DFT results

- AlO(OH) (Pmn21): r2SCAN, static, by perturbation theory powder average of the second-order non-linear coefficient d at zero frequency 0.49 pm/V, max. static d_eff (all polarizations parallel) 0.83 pm/V